Simulation summary

According to revTPSS, NbVO4 in Cmmm (+2.25% uniaxial strain along [001], other dimensions held) has a density of states within about 0.2 eV of the Fermi level of 0.512 states/eV per atom, a spin polarisation near the Fermi level of 93.91 % and a largest spin moment on one atom of 1.733 μB. According to vdW-DF-C09, tetragonal MnFeNi6 in P4/mmm, No. 123 has a density of states within about 0.2 eV of the Fermi level of 0.777 states/eV per atom, a spin polarisation near the Fermi level of -29.32 % and a largest spin moment on one atom of 3.187 μB. According to WC, YSc in P-6m2 (+0.75% uniaxial strain along [0001]) has a density of states within about 0.2 eV of the Fermi level of 1.913 states/eV per atom and a mean Fermi velocity of 2.588 10⁵ m/s. According to r²SCAN, trigonal CTa2 in P-3m1, No. 164 (same cell size and shape as CV2) has a density of states within about 0.2 eV of the Fermi level of 0.304 states/eV per atom and a mean Fermi velocity of 5.301 10⁵ m/s. According to PBE, orthorhombic Fe2RuPd2Ni3 in Pmm2, No. 25 (remark: doubtful) has a density of states within about 0.2 eV of the Fermi level of 1.075 states/eV per atom. At the LAK level, L12 TaRh3 in Pm-3m shows a density of states within about 0.2 eV of the Fermi level of 0.510 states/eV per atom and a mean Fermi velocity of 5.330 10⁵ m/s. At the revPBE level, tetragonal Ba2PTaO6 in P4/mmm, No. 123 shows a density of states within about 0.2 eV of the Fermi level of 0.048 states/eV per atom. At the PBE level, orthorhombic TaTi2RuSi4 in Pmmm, No. 47 shows a density of states within about 0.2 eV of the Fermi level of 0.650 states/eV per atom. According to PBE+D3(BJ), trigonal Li2Ag4S3 in P-3m1, No. 164 (remark: doubtful) has a density of states within about 0.2 eV of the Fermi level of 0.105 states/eV per atom. According to PBE, hexagonal AgAl4 in P-6m2, No. 187 (+1% isotropic strain within the (11-20) plane) has a density of states within about 0.2 eV of the Fermi level of 0.366 states/eV per atom. According to AM05, perovskite-type Sc3InB has a density of states within about 0.2 eV of the Fermi level of 1.071 states/eV per atom. At the r²SCAN level, hexagonal LuCuSn in P6_3mc, No. 186 (+1.6% isotropic strain within the (10-10) plane) shows a density of states within about 0.2 eV of the Fermi level of 0.128 states/eV per atom, an energy relative to the unstrained cell of 4.761 meV/atom and a mean in-plane stress, positive in tension of 2.590 GPa. At the PBE level, orthorhombic MoMn5Ir2 in Amm2, No. 38 (+0.8% isotropic strain within the (010) plane) shows a density of states within about 0.2 eV of the Fermi level of 1.159 states/eV per atom. At the LDA level, orthorhombic ZnB2CSi in Pmn2_1, No. 31 (+2.4% [100] uniaxial strain) shows a density of states within about 0.2 eV of the Fermi level of 0.113 states/eV per atom. At the optB86b-vdW level, rhombohedral CSi3 in R3m, No. 160 (+1.2% isotropic strain within the (0001) plane) shows a density of states within about 0.2 eV of the Fermi level of 0.174 states/eV per atom and a mean Fermi velocity of 5.778 10⁵ m/s. At the PBE level, rhombohedral ordered Si0.5Ge0.125Sn0.375 in R3m, No. 160 (-0.8% isotropic strain within the (0001) plane) shows a density of states within about 0.2 eV of the Fermi level of 0.187 states/eV per atom, an energy relative to the unstrained cell of 1.062 meV/atom and a mean in-plane stress, positive in tension of -0.902 GPa.